crystal, space group, functional, E_coh [eV/atom], measured
MnP-type NiSi, #62, DFT (r2SCAN), 5.12, -
CuInTe2, I-42d, r²SCAN+rVV10, 3.28, cohesive energy = 2.78 eV per atom (heat of atomization)
RbTiO(PO4), Pna21, r²SCAN+rVV10, 5.83, -
BiPS4, Ibca, DFT (r2SCAN), 3.29, -